## Zr2Ti3 (space group Cm), neutral titanium-site vacancy (site 4 of 6), periodic cell with 30 atoms
DFT (PBEsol) results
DOS within ~0.4 eV of E_F: 1.323 states/eV per atom

## Be2Si2AsP3 (space group Pm)
rVV10 results
DOS within ~0.4 eV of E_F: 0.070 states/eV per atom

## Si-II, neutral vacancy, periodic cell with 32 atoms
DFT (PBEsol) results
remark: doubtful: the k-mesh, or the interpolation on it, may be too coarse
DOS within ~0.4 eV of E_F: 0.367 states/eV per atom

## WRuN (space group P4/nmm), neutral tungsten-site vacancy, periodic cell with 24 atoms
DFT (PBEsol) results
DOS within ~0.4 eV of E_F: 0.523 states/eV per atom

## Si2GeSn (space group P3m1), magnesium substituting for tin, 25% Mg substitution
DFT (PBE) results
DOS within ~0.4 eV of E_F: 0.179 states/eV per atom

## ZnAg3 (space group P63/mmc)
DFT (r2SCAN) results
DOS within ~0.4 eV of E_F: 0.263 states/eV per atom

## cubic Laves phase YRh2, neutral rhodium-on-yttrium antisite, periodic cell with 24 atoms
DFT (PBEsol) results
DOS within ~0.4 eV of E_F: 0.892 states/eV per atom

## Hf2TiNb3N6 (space group P3m1), sulfur substituting for nitrogen (site 1 of 6), sublattice concentration 1/24
DFT (r2SCAN) results
DOS within ~0.4 eV of E_F: 0.306 states/eV per atom

## Ge3Sn (space group P3m1)
DFT (PBE) results
DOS within ~0.4 eV of E_F: 0.117 states/eV per atom

## AuTl2 (space group I4/mcm)
WC+SOC results
DOS within ~0.4 eV of E_F: 0.455 states/eV per atom

## HfOTe (space group P3m1), nitrogen substituting for oxygen, 16.7% N substitution
DFT (PBEsol) results
DOS within ~0.4 eV of E_F: 0.220 states/eV per atom

## Pd2NiIr5Si8 (space group Cm)
DFT (r2SCAN) results
DOS within ~0.4 eV of E_F: 0.147 states/eV per atom
excess enthalpy over a mechanical mixture of Pm PdNi3Si4 and Pm PdIr3Si4: -24.89 meV atom⁻¹